When an extra Cl atom in amorphous Ti35Si22N43 (in one cell, at the highest saddle of the easiest endless path, with nearby atoms Si 2.52, Ti 2.54, N 2.60, Si 2.61, Ti 2.61, Ti 2.62, N 2.64, N 2.81, N 2.87, Ti 3.02 Å away, without zero-point energy) is calculated with PBEsol on rescaled r2SCAN geometries (remark: not checked against measurements; the chain of hops may not join up in DFT; for H in metallic glasses such barriers are mostly above the measured ones; a learned potential made the glass), the activation energy of permeation (per atom, from Cl2 gas) is 1.37 eV.
We ran RPBE on rescaled r2SCAN geometries on one additional O atom incorporated in an amorphous Ru₃₇Ta₃₇N₂₆ matrix (in one cell, at the highest saddle of the easiest endless path, with nearby atoms Ru 2.01, Ta 2.01, Ta 2.02 Å away, without zero-point energy) (remark: not checked against measurements; for H in metallic glasses such barriers are mostly above the measured ones; a learned potential made the glass) and found that its activation energy of permeation (per atom, from triplet O2 gas) is -0.36 eV and its activation energy of diffusion is 2.75 eV.